Calculated properties

Ga₅AlN₅P in #8 was studied in MACE-MPA-0 (machine-learned potential), where its formation energy from the elements equals -0.5 eV/atom.